Computed values

When tetragonal Ti$_3$Cu$_4$ [I4/mmm, #139] (biaxial ε$_∥$ = -2.4%, (001) plane) is calculated with r²SCAN, the net moment is 0.07 μB/atom.
When orthorhombic SrCuSe$_2$ [Cmcm, #63] (biaxial ε$_∥$ = -2.4%, (001) plane) is calculated with r²SCAN, the lattice constant a is 4.184 Å, the lattice constant b is 19.95 Å, the lattice constant c is 4.849 Å, the density is 5.072 g/cm³, the mean distance to the nearest neighbour is 2.487 Å and the shortest distance from Cu to its first shell of neighbours is 2.300 Å.
When trigonal Bi$_2$S$_2$ICl [P3m1, #156] is calculated with rev-vdW-DF2, the volume is 30.3 Å³/atom.
When orthorhombic CsO$_2$Cl [Cmcm, #63] (biaxial ε$_∥$ = -1.5%, (100) plane) is calculated with r²SCAN, the mean electron mass is 0.78 m_e.
We ran GGA-PBEsol on Mg2Hg2ZnSe5 [Imm2] (on the lattice of Mg2Cd2ZnSe5) and found that its shear modulus (Hill average) is 15.76 GPa, its Young's modulus (Hill average) is 43.12 GPa, its Poisson's ratio (Hill average) is 0.368, its longitudinal speed of sound in a polycrystal is 3.618 km/s and its transverse speed of sound in a polycrystal is 1.652 km/s.
We ran PET-OMAD-S+D3(BJ) (machine-learned potential) on rhombohedral CB$_4$Cl$_6$O [R3m, #160] (applied [11$\bar{2}$0]–[0001] shear of +3%) and found that its energy relative to the unstrained cell is 0.047 meV/atom and its shear stress is 0.061 GPa.
We ran PBEsol+DMFT on monoclinic NiWSe$_4$ [P2/c, #13] (under uniaxial strain of -1.5% in the [100] direction) and found that its largest lasting moment of a d shell in the paramagnet is 0.198 μB, its largest instantaneous moment of a d shell is 1.082 μB and its mass enhancement of the quasiparticles is 1.178.
We ran GGA-PBEsol on tetragonal Pb$_2$Zn$_2$SeTe$_3$ [P$\bar{4}$m2, #115] and found that its energy of formation is -0.24 eV/atom.